DFT results

- amorphous InGaZnO<sub>4</sub>, O atom (bonded to 1 In, 1 Ga and 1 Zn; 3.26 Å from the defect) at an O vacancy (charge +2; the missing O was bonded to 2 In, 1 Ga and 1 Zn; nearest metals Ga at 2.1 Å, In at 2.4 Å, Zn at 2.6 Å, In at 2.8 Å and Zn at 3.2 Å): DFT-r2SCAN (remark: not checked against measurements; a learned potential made the glass; includes a lasting rearrangement of the glass; without the cell's charged background, about 0.2 eV higher per unit of positive charge; with the core hole its sign may differ) O 1s binding energy shift without final-state effects, relative to the O average in the defect-free film -0.11 eV, initial-state contribution to the O 1s binding energy shift, referenced to the same atom with no defect present 0.34 eV
- amorphous In-Ga-Zn oxide (In:Ga:Zn = 3:1:2), O atom (bonded to 3 In and 1 Zn; 3.78 Å from the defect) at an O vacancy (charge 0; the missing O was bonded to 3 In and 1 Zn; nearest metals Zn at 1.6 Å, In at 1.9 Å, In at 2.5 Å, In at 2.9 Å and In at 3.1 Å): DFT-r2SCAN (remark: not checked against measurements; a learned potential made the glass; it may ionize in a larger cell; with the core hole its sign may differ) O 1s binding energy shift without final-state effects, relative to the O average in the defect-free film 0.09 eV, initial-state contribution to the O 1s binding energy shift, referenced to the same atom with no defect present -0.39 eV